Simulation summary

With r²SCAN, of the electrons alone, at long wavelengths, we obtain for monoclinic SrMgZn₄P₄ (C2/m, #12) a refractive index n of 3.217 and a birefringence magnitude of 0.067.
With r²SCAN, of the electrons alone, at long wavelengths, we obtain for monoclinic Cs₂BiReO₆ (Cm, #8) a refractive index n of 1.734 and a birefringence magnitude of 0.082.
With r²SCAN, of the electrons alone, at long wavelengths, we obtain for triclinic Pb₄MgIn₂O₈ (P1̄, #2) a refractive index n of 2.700 and a birefringence magnitude of 0.984.
Calculations on orthorhombic CsWO₂F₃ (Ima2, #46) with r²SCAN, of the electrons alone, at long wavelengths yield a refractive index n of 1.568 and a birefringence magnitude of 0.109.
Calculations on cubic OsTeS (P2₁3, #198) with r²SCAN, of the electrons alone, at long wavelengths yield a refractive index n of 3.910 and a birefringence magnitude of 0.000.
Calculations on K2BaW2O8 (R-3m) with r²SCAN, of the electrons alone, at long wavelengths yield a refractive index n of 1.689 and a birefringence magnitude of 0.041.
With r²SCAN, of the electrons alone, at long wavelengths, we obtain for monoclinic LuZrF₇ (P2₁, #4) a refractive index n of 1.506 and a birefringence magnitude of 0.012.
With PBE, of the electrons alone, we obtain for SnB2O3F2 (P31m) a refractive index n of 1.816 and a birefringence magnitude of 0.040.